DFT results

Task: estimate the HSE result for spinel ZnGa2O4 (Fd-3m).
Answer: theoretical direct gap E<sub>g</sub>^dir 4.61 eV

Q: What does r²SCAN give for Ni<sub>6</sub>HfSi<sub>4</sub> (P-6m2, No. 187)?
A: The theoretical energy band gap is 0.00 eV.

Q: What does r²SCAN give for Pt<sub>6</sub>NiSc (Fm-3m, No. 225)?
A: The elastic shear modulus is 88 GPa and the Young modulus is 234 GPa.

Q: What does r2SCAN+rVV10 give for Al<sub>13</sub>Na<sub>3</sub>Te<sub>20</sub> (R3, No. 146)?
A: The theoretical direct gap E<sub>g</sub>^dir is 1.34 eV.

Task: estimate the r2SCAN+U result for MoO<sub>2</sub>H (I4/m, No. 87).
Answer: E<sub>f</sub> -1.54 eV atom⁻¹

Q: What does r²SCAN give for a (013) slab of ZnHfSi (Pnma, No. 62)?
A: The surface energy γ is 1.51 J m⁻².

Task: estimate the r2SCAN+rVV10 result for Al<sub>3</sub>GaGe<sub>4</sub>As<sub>4</sub>O<sub>24</sub> (P-3, No. 147).
Answer: E<sub>f</sub> -1.98 eV atom⁻¹

Task: estimate the HSE result for LuBiB<sub>2</sub>O<sub>6</sub> (R-3, No. 148).
Answer: theoretical direct gap E<sub>g</sub>^dir 5.37 eV